Simulation summary

| formula | symmetry | system | theory | activation energy of B's diffusion with 2% of its sites empty, in dynamics under a universal potential [eV] |
|---|---|---|---|---|
| Cr3B4 | Immm | element: B, temperature: 1200, vacancies: 2 | PET-OMat, by classical dynamics | 0.95 |